amorphous In-Ga oxide (In:Ga = 1:5), O atom (neighbours Ga at 1.89 Å (which has 4 O), Ga at 1.92 Å (4 O), In at 2.25 Å (5 O), In at 2.53 Å (5 O); 2.51 Å from the defect) at an O vacancy (charge +2; the missing O was bonded to 1 In and 3 Ga; nearest metals In at 2.0 Å, Ga at 2.2 Å, Ga at 2.4 Å, Ga at 2.8 Å and Ga at 3.3 Å) by LAK with a full core hole on r²SCAN geometries (remark: such values missed their lab check; a learned potential made the glass; includes a lasting rearrangement of the glass) => oxygen K-edge absorption threshold shift ΔE relative to the same atom in the absence of the defect 0.14 eV, O K-edge absorption centroid shift relative to the same atom without the defect -0.30 eV
amorphous multicomponent oxide with In, Ga and Zn cations in a mole ratio of 10:1:1, O atom (neighbours In at 2.05 Å (which has 4 O), Zn at 2.08 Å (5 O), In at 2.20 Å (6 O), In at 2.26 Å (6 O); 1.77 Å from the defect) at an O vacancy (charge +2; the missing O was bonded to 4 In; nearest metals In at 2.0 Å, In at 2.2 Å, In at 2.3 Å, In at 2.3 Å and Ga at 3.4 Å) by LAK with a full core hole on r²SCAN geometries (remark: such values missed their lab check; a learned potential made the glass) => oxygen K-edge absorption threshold shift ΔE relative to the same atom in the absence of the defect -0.39 eV, O K-edge absorption centroid shift relative to the same atom without the defect -0.26 eV
low-density a-InGaZnO4 (ρ = 4.75 g/cm³), O atom (neighbours Ga at 1.87 Å (which has 4 O), In at 2.07 Å (5 O), In at 2.24 Å (6 O); 1.81 Å from the defect) at an O vacancy (charge +2; the missing O was bonded to 2 In and 1 Ga; nearest metals Ga at 2.1 Å, In at 2.3 Å, In at 3.2 Å, In at 3.2 Å and Zn at 4.0 Å) by r²SCAN with half a core hole (remark: such values missed their lab check; a learned potential made the glass; includes a lasting rearrangement of the glass) => oxygen K-edge absorption threshold shift ΔE relative to the same atom in the absence of the defect 0.50 eV, O K-edge absorption centroid shift relative to the same atom without the defect 0.12 eV
a-Ga-Zn-O (cation ratio Ga:Zn = 1:5), O atom (of those within 4 Å) whose 1s level changes most at an O vacancy (charge +2) by r²SCAN with a full core hole (remark: such values missed their lab check; a learned potential made the glass; some sites include a lasting rearrangement of the glass) => defect-induced shift of the O K-edge XAS onset for the same atom (highest of 29 sites) 0.43 eV, O K-edge onset shift std. dev. (1σ, 29 sites) 0.38 eV, O K-edge onset shift relative to the same atom without the defect, averaged over the 5 sites bonded to 1 Ga and 2 Zn -0.32 eV, O K-edge onset shift relative to the same atom without the defect, averaged over the 12 sites bonded to 1 Ga and 3 Zn -0.22 eV, ΔE_onset(O K-edge), defect minus pristine at the same atom, mean of 3 sites bonded to 3 Zn -0.53 eV, ΔE_onset(O K-edge), defect minus pristine at the same atom, mean of 7 sites bonded to 4 Zn -0.01 eV
amorphous In-Ga oxide (In:Ga = 2:1), O atom (neighbours Ga at 1.80 Å (which has 4 O), Ga at 1.85 Å (4 O), In at 2.24 Å (6 O); 1.92 Å from the defect) at an O vacancy (charge +2; the missing O was bonded to 3 Ga; nearest metals Ga at 2.2 Å, Ga at 2.5 Å, Ga at 2.6 Å, Ga at 2.8 Å and Ga at 3.1 Å) by r²SCAN with half a core hole (remark: such values missed their lab check; a learned potential made the glass; the structure isn't a minimum in HSE06) => oxygen K-edge absorption threshold shift ΔE relative to the same atom in the absence of the defect 1.11 eV, O K-edge absorption centroid shift relative to the same atom without the defect 0.31 eV
amorphous multicomponent oxide with In, Ga and Zn cations in a mole ratio of 5:1:6, O atom (neighbours Zn at 1.94 Å (which has 3 O), Zn at 1.98 Å (4 O), Zn at 1.98 Å (4 O), In at 2.16 Å (5 O); 3.17 Å from the defect) at an O vacancy (charge +2; the missing O was bonded to 1 In and 2 Zn; nearest metals In at 2.2 Å, Zn at 2.7 Å, Zn at 2.8 Å, Zn at 2.8 Å and Zn at 3.0 Å) by LAK with a full core hole on r²SCAN geometries (remark: such values missed their lab check; a learned potential made the glass; includes a lasting rearrangement of the glass) => oxygen K-edge absorption threshold shift ΔE relative to the same atom in the absence of the defect -0.03 eV, O K-edge absorption centroid shift relative to the same atom without the defect -0.04 eV
a-In-Zn-O (cation ratio In:Zn = 5:1), O atom (neighbours Zn at 2.00 Å (which has 4 O), In at 2.03 Å (5 O), In at 2.23 Å (6 O), In at 2.39 Å (6 O); 2.11 Å from the defect) at an O vacancy (charge +2; the missing O was bonded to 4 In; nearest metals In at 1.8 Å, In at 2.4 Å, In at 2.9 Å, In at 3.0 Å and Zn at 3.2 Å) by r²SCAN with a full core hole (remark: such values missed their lab check; a learned potential made the glass) => oxygen K-edge absorption threshold shift ΔE relative to the same atom in the absence of the defect -0.35 eV, O K-edge absorption centroid shift relative to the same atom without the defect -0.32 eV
amorphous multicomponent oxide with In, Ga and Zn cations in a mole ratio of 3:2:1, O atom (of a hydroxyl; neighbours Ga at 2.04 Å (which has 5 O), Zn at 2.19 Å (5 O), In at 2.21 Å (7 O); H at 0.974 Å; 0.97 Å from the defect) at interstitial H (charge +1; as a hydroxyl; nearest metals Zn at 2.3 Å, Ga at 2.4 Å, In at 2.6 Å, Ga at 3.0 Å and In at 3.0 Å) by LAK with a full core hole on r²SCAN geometries (remark: such values missed their lab check; a learned potential made the glass) => oxygen K-edge absorption threshold shift ΔE relative to the same atom in the absence of the defect 1.95 eV, O K-edge absorption centroid shift relative to the same atom without the defect 0.93 eV
a-In-Ga-O (cation ratio In:Ga = 1:2), O atom (of a hydroxyl; neighbours Ga at 1.92 Å (which has 5 O), Ga at 2.04 Å (5 O); H at 0.973 Å; 0.97 Å from the defect) at interstitial H (charge +1; as a hydroxyl; nearest metals Ga at 2.4 Å, Ga at 2.4 Å, Ga at 2.7 Å, Ga at 2.8 Å and Ga at 3.0 Å) by LAK with a full core hole on r²SCAN geometries (remark: such values missed their lab check; a learned potential made the glass; includes a lasting rearrangement of the glass) => oxygen K-edge absorption threshold shift ΔE relative to the same atom in the absence of the defect 1.60 eV, O K-edge absorption centroid shift relative to the same atom without the defect 0.90 eV
a-In-Ga-O (cation ratio In:Ga = 3:1), hydroxyl's O at interstitial H (charge +1) by r²SCAN with a full core hole (remark: such values missed their lab check; a learned potential made the glass; some sites aren't minima in HSE06; some sites include a lasting rearrangement of the glass) => O K-edge onset shift relative to the same atom without the defect, averaged over the 9 sites bonded to 2 In and 1 Ga 1.94 eV, ΔE_onset(O K-edge), defect minus pristine at the same atom, mean of 17 sites bonded to 3 In 1.91 eV, O K-edge onset shift relative to the same atom without the defect, averaged over the 3 sites bonded to 1 In and 1 Ga 1.97 eV, site-averaged oxygen K-edge X-ray absorption centroid shift (33 sites, each referenced to the same atom without the defect) 0.97 eV, defect-induced shift of the O K-edge XAS centroid for the same atom (lowest of 33 sites) 0.67 eV, O K-edge absorption centroid shift relative to the same atom without the defect, maximum over 33 sites 1.50 eV
amorphous multicomponent oxide with In, Ga and Zn cations in a mole ratio of 1:3:6, O atom (of a hydroxyl; neighbours Ga at 1.93 Å (which has 4 O), Zn at 2.09 Å (4 O); H at 0.971 Å; 0.97 Å from the defect) at interstitial H (charge +1; as a hydroxyl; nearest metals Ga at 2.5 Å, Zn at 2.6 Å, In at 3.0 Å, Zn at 3.0 Å and Zn at 3.1 Å) by r²SCAN with half a core hole (remark: such values missed their lab check; a learned potential made the glass) => oxygen K-edge absorption threshold shift ΔE relative to the same atom in the absence of the defect 2.14 eV, O K-edge absorption centroid shift relative to the same atom without the defect 1.31 eV
a-Ga-Zn-O (cation ratio Ga:Zn = 2:1), O atom (of a hydroxyl; neighbours Ga at 1.93 Å (which has 5 O), Zn at 2.18 Å (5 O), Zn at 2.24 Å (5 O); H at 0.971 Å; 0.97 Å from the defect) at interstitial H (charge +1; as a hydroxyl; nearest metals Ga at 2.3 Å, Zn at 2.6 Å, Zn at 2.6 Å, Ga at 3.0 Å and Zn at 3.3 Å) by r²SCAN with a full core hole (remark: such values missed their lab check; a learned potential made the glass) => oxygen K-edge absorption threshold shift ΔE relative to the same atom in the absence of the defect 1.91 eV, O K-edge absorption centroid shift relative to the same atom without the defect 0.86 eV
amorphous In-Ga-Zn oxide (In:Ga:Zn = 2:1:3), O atom (neighbours Ga at 1.84 Å (which has 4 O), Zn at 1.87 Å (4 O), In at 2.19 Å (6 O); 2.65 Å from the defect) at an O vacancy (charge +2; the missing O was bonded to 2 In and 1 Zn; nearest metals In at 2.3 Å, In at 2.5 Å, Zn at 2.8 Å, Ga at 2.9 Å and Ga at 3.0 Å) by r²SCAN with a full core hole (remark: such values missed their lab check; a learned potential made the glass) => oxygen K-edge absorption threshold shift ΔE relative to the same atom in the absence of the defect -0.40 eV, O K-edge absorption centroid shift relative to the same atom without the defect 0.37 eV